DFT results

r2SCAN ΔSCF on r2SCAN+rVV10 geometries predicts that a C atom (in CH4InO; bonded to 3 H and In) of the adsorbed product of the step O-InMe2* + H2O → O-InMe(OH)* + CH4 (earlier: InMe3 binds at O-H and loses Me as CH4) on α-cristobalite SiO2(101) surface with 4.9 single silanol groups per nm² (surface coverage 0.61 nm⁻²) (remark: its lab check passed, but had no case like this; the product may have lower forms) has a core-level C 1s binding energy (from the vacuum level of the adsorbate-free surface, calibrated to one measured line) of 290.17 eV.